Calculations on Ir on Zn's site in ZnInGaO4 (space group R3m) (ordered model, charge +3) with r2SCAN yield a distance from Ir to O (the 3 nearest O) of 1.87 Å, a stretching force constant between Ir and O (the 3 nearest O) of 23.2 eV/Å², a distance from Ir to O (the 4th nearest O) of 2.00 Å, a stretching force constant between Ir and O (the 4th nearest O) of 10.8 eV/Å², a distance from Ir to O (the 5th nearest O) of 2.09 Å and a stretching force constant between Ir and O (the 5th nearest O) of 7.2 eV/Å².